First-principles data

Formula & Symmetry & Functional & Second-order elastic constant C$_{44}$ [GPa] & Poisson's ratio (Hill) & Polycrystalline longitudinal sound velocity [km/s] & Isotropic aggregate V$_{S}$ [km/s] & Elastic-constant Debye temperature T$_{D}$ [K] \\
\hline
Sc$_{2}$ZnGeO$_{6}$ & R3 & rigid-ion Morse (force field) & 79.80 & 0.278 & 7.681 & 4.262 & 640.3 \\
RhIn2 & Fm-3m & PBEsol & 32.34 & 0.366 & 4.125 & 1.895 & 231.4 \\
Al$_{7}$P$_{2}$As$_{3}$Bi$_{2}$ & R3m & SevenNet-l3i5 (machine-learned potential) & 20.25 & 0.316 & 4.572 & 2.371 & 269.7 \\
Cs2NaRhCl6 & P-3m1 & PET-OMAD-S (machine-learned potential) & 2.31 & 0.256 & 2.144 & 1.228 & 131.5 \\